DFT results

Crystal & Symmetry & Method & Result \\
\hline
ScPSe4 & P-1 & r2SCAN+rVV10 & minimum phosphorus–selenium bond distance d$_{min}$ 2.17 Å; minimum scandium–selenium bond distance d$_{min}$ 2.67 Å \\
LaMgCu$_{2}$ & R$\bar{3}$m & r²SCAN & minimum magnesium–copper bond distance d$_{min}$ 2.68 Å; minimum lanthanum–copper bond distance d$_{min}$ 2.87 Å \\
La12Sn5S28 & P1 & r2SCAN+rVV10 & minimum tin–sulfur bond distance d$_{min}$ 2.35 Å; minimum lanthanum–sulfur bond distance d$_{min}$ 2.80 Å \\
K3Zn2CoF9 & P-3m1 & r2SCAN+U & minimum zinc–fluorine bond distance d$_{min}$ 2.02 Å; minimum cobalt–fluorine bond distance d$_{min}$ 2.03 Å; minimum potassium–fluorine bond distance d$_{min}$ 2.86 Å \\
Fr$_{3}$BrF$_{2}$ & Immm & r2SCAN+rVV10 & minimum francium–fluorine bond distance d$_{min}$ 2.92 Å; minimum francium–bromine bond distance d$_{min}$ 3.81 Å \\
Lu$_{4}$PdGa$_{12}$ & Im$\bar{3}$m & r²SCAN & minimum palladium–gallium bond distance d$_{min}$ 2.51 Å; nearest-neighbour Ga–Ga distance 2.72 Å; minimum lutetium–gallium bond distance d$_{min}$ 2.99 Å \\
Ba$_{3}$InSe$_{4}$Br & I4/mcm & r2SCAN+rVV10 & minimum indium–selenium bond distance d$_{min}$ 2.55 Å; minimum barium–selenium bond distance d$_{min}$ 3.14 Å; minimum barium–bromine bond distance d$_{min}$ 3.30 Å \\
Ta2Se9 & P-1 & r2SCAN+rVV10 & nearest-neighbour Se–Se distance 2.33 Å; minimum tantalum–selenium bond distance d$_{min}$ 2.62 Å \\
SrPtGeSi & Cmcm & r²SCAN & minimum platinum–silicon bond distance d$_{min}$ 2.43 Å; minimum platinum–germanium bond distance d$_{min}$ 2.53 Å; minimum strontium–silicon bond distance d$_{min}$ 3.27 Å \\
CeYBr$_{3}$ & C2/m & r2SCAN+rVV10 & minimum yttrium–bromine bond distance d$_{min}$ 2.91 Å; minimum cerium–bromine bond distance d$_{min}$ 2.94 Å \\
VCrAs4 & Cm & r²SCAN & nearest-neighbour As–As distance 2.44 Å; minimum chromium–arsenic bond distance d$_{min}$ 2.49 Å; minimum vanadium–arsenic bond distance d$_{min}$ 2.53 Å \\
Li$_{2}$PbMnF$_{6}$ & R3 & r2SCAN+U & minimum lithium–fluorine bond distance d$_{min}$ 1.91 Å; minimum manganese–fluorine bond distance d$_{min}$ 2.13 Å; minimum lead–fluorine bond distance d$_{min}$ 2.44 Å \\